Computed values

Fe3Ni (P4/mmm)
functional: DFT (r2SCAN)
volume: 11.6 Å³/atom

Ba3C4N2 (#14), temperature: 900, bands: hse06, carriers: electrons, doping: 19
functional: strained cells' levels (r2SCAN, without spin-orbit coupling)
electrons' deformation potential: 2.0 eV

Mg4VO5 (magnesium vanadium oxide) (#166), (11-20) surface
functional: r2SCAN+U
surface energy: 2.39 J/m2

SrNi2As4 (strontium nickel arsenide) (#139)
functional: DFT (r2SCAN)
density: 5.85 g/cm³
energy above competing phases: 117 meV/atom
cohesive energy: 3.69 eV/atom
states at Fermi level: 0.34 per eV per atom